DFT results

compound; symmetry; system; functional; result
RbAuTe; No. 194; substitutional K on the Rb site, substituted fraction x = 1/8; PET-OMat-S (machine-learned potential); ΔE_sub 0.02 eV
tetragonal Au2PdCr; P4/mmm; -; LDA (VWN); calculated band gap 0.00 eV
trigonal PdTiGe; P31m; Pt_Ti, substituted fraction x = 1/9; TASK; DOS within ~0.4 eV of EF 0.598 states/eV per atom
tetragonal Al2AgZr2; P4/mbm; (100) face, 16.6 Å thin film; HISS; work function φ 3.86 eV